{"formula": "L12 TiIr3 (311)", "case": "6.9 Å thick", "xc": "HISS", "remark": "doubtful: it includes the strain energy of another functional's geometry", "surface energy [J/m2]": 3.63}
{"formula": "Ru1 Si1 Y1 (010)", "sg": "No. 62", "case": "4.3 Å thick", "xc": "DFT (r2SCAN)", "surface energy [J/m2]": 1.64}